Computed values

Calculations on a surface O atom (bonded to H and Si, and to B of the adsorbate; donating an H bond to O; level with the adsorbate-free surface's top heavy atom) beside intact adsorbed BF3 on α-cristobalite SiO2(101) with 4.9 single silanols per nm² (coverage 0.61 per nm²) with r2SCAN+rVV10 yield a bond length O-H of 0.98 Å, a bond length O-Si of 1.69 Å, a bond length O-B (to the adsorbate) of 1.66 Å and a hydrogen-bond length from H to its acceptor (donated to O) of 2.18 Å.